Computed values

Ba2Pd6SnSb (C2/m) / r2SCAN meta-GGA / plasma frequency ω_p 2.66 eV / Fermi velocity v_F (rms) 3.97 ×10⁵ m/s / figure of merit ρ_0λ 29.8 ×10⁻¹⁶ Ω m² / plasma frequency along the direction where it is lowest 2.09 eV / largest intraband plasma frequency 2.95 eV / electrical resistivity times electron mean free path (ρ·λ) for transport along the best axis 24.4 ×10⁻¹⁶ Ω m²
tetragonal ScGa₂Sn (P4/mmm, #123) / r2SCAN meta-GGA / plasma frequency ω_p 7.21 eV / Fermi velocity v_F (rms) 9.29 ×10⁵ m/s / figure of merit ρ_0λ 9.52 ×10⁻¹⁶ Ω m² / plasma frequency along the direction where it is lowest 6.96 eV / largest intraband plasma frequency 7.32 eV / electrical resistivity times electron mean free path (ρ·λ) for transport along the best axis 9.40 ×10⁻¹⁶ Ω m²
hexagonal PrMgPt (P-62m, #189) / r2SCAN meta-GGA / plasma frequency ω_p 3.27 eV / Fermi velocity v_F (rms) 3.40 ×10⁵ m/s / figure of merit ρ_0λ 17.1 ×10⁻¹⁶ Ω m² / plasma frequency along the direction where it is lowest 2.81 eV / largest intraband plasma frequency 4.04 eV / electrical resistivity times electron mean free path (ρ·λ) for transport along the best axis 11.5 ×10⁻¹⁶ Ω m²
orthorhombic Zr₄BN₂ (Cmcm, #63) / r2SCAN meta-GGA / plasma frequency ω_p 2.80 eV / Fermi velocity v_F (rms) 3.85 ×10⁵ m/s / figure of merit ρ_0λ 26.3 ×10⁻¹⁶ Ω m² / plasma frequency along the direction where it is lowest 2.47 eV / largest intraband plasma frequency 3.28 eV / electrical resistivity times electron mean free path (ρ·λ) for transport along the best axis 20.2 ×10⁻¹⁶ Ω m²
orthorhombic Y₅PtIn₂ (Pbam, #55) / r2SCAN meta-GGA / plasma frequency ω_p 1.97 eV / Fermi velocity v_F (rms) 2.36 ×10⁵ m/s / figure of merit ρ_0λ 31.8 ×10⁻¹⁶ Ω m² / plasma frequency along the direction where it is lowest 1.44 eV / largest intraband plasma frequency 2.33 eV / electrical resistivity times electron mean free path (ρ·λ) for transport along the best axis 24.2 ×10⁻¹⁶ Ω m²
orthorhombic Ti₃Ta₃Pt₂ (Pmm2, #25) / r2SCAN meta-GGA / plasma frequency ω_p 3.05 eV / Fermi velocity v_F (rms) 3.67 ×10⁵ m/s / figure of merit ρ_0λ 21.0 ×10⁻¹⁶ Ω m² / plasma frequency along the direction where it is lowest 2.91 eV / largest intraband plasma frequency 3.13 eV / electrical resistivity times electron mean free path (ρ·λ) for transport along the best axis 18.6 ×10⁻¹⁶ Ω m²
tetragonal LuPd₅As (P4/mmm, #123) / r2SCAN meta-GGA / plasma frequency ω_p 3.09 eV / Fermi velocity v_F (rms) 5.07 ×10⁵ m/s / figure of merit ρ_0λ 29.7 ×10⁻¹⁶ Ω m² / plasma frequency along the direction where it is lowest 2.95 eV / largest intraband plasma frequency 3.35 eV / electrical resistivity times electron mean free path (ρ·λ) for transport along the best axis 29.2 ×10⁻¹⁶ Ω m²
tetragonal Ir₂MoAl (P4/mmm, #123) / r2SCAN meta-GGA / plasma frequency ω_p 5.79 eV / Fermi velocity v_F (rms) 8.88 ×10⁵ m/s / figure of merit ρ_0λ 13.3 ×10⁻¹⁶ Ω m² / plasma frequency along the direction where it is lowest 5.63 eV / largest intraband plasma frequency 5.87 eV / electrical resistivity times electron mean free path (ρ·λ) for transport along the best axis 12.8 ×10⁻¹⁶ Ω m²
rhombohedral Ta₇Ir₆ (R-3m, #166) / r2SCAN meta-GGA / plasma frequency ω_p 2.76 eV / Fermi velocity v_F (rms) 2.41 ×10⁵ m/s / figure of merit ρ_0λ 16.5 ×10⁻¹⁶ Ω m² / plasma frequency along the direction where it is lowest 2.32 eV / largest intraband plasma frequency 2.96 eV / electrical resistivity times electron mean free path (ρ·λ) for transport along the best axis 14.6 ×10⁻¹⁶ Ω m²
trigonal RbTl₃Mn₂Cl₉ (P-3m1, #164) / r²SCAN+U+rVV10 / plasma frequency ω_p 0.85 eV / Fermi velocity v_F (rms) 2.41 ×10⁵ m/s / figure of merit ρ_0λ 167 ×10⁻¹⁶ Ω m² / plasma frequency along the direction where it is lowest 0.11 eV / largest intraband plasma frequency 1.04 eV / electrical resistivity times electron mean free path (ρ·λ) for transport along the best axis 112 ×10⁻¹⁶ Ω m²
NbNiGa (P-6m2) / r2SCAN meta-GGA / plasma frequency ω_p 2.86 eV / Fermi velocity v_F (rms) 2.99 ×10⁵ m/s / figure of merit ρ_0λ 20.3 ×10⁻¹⁶ Ω m² / plasma frequency along the direction where it is lowest 2.27 eV / largest intraband plasma frequency 3.77 eV / electrical resistivity times electron mean free path (ρ·λ) for transport along the best axis 11.7 ×10⁻¹⁶ Ω m²
cubic ZnInGaSn (F-43m, #216) / r2SCAN meta-GGA / plasma frequency ω_p 9.68 eV / Fermi velocity v_F (rms) 14.0 ×10⁵ m/s / figure of merit ρ_0λ 7.74 ×10⁻¹⁶ Ω m²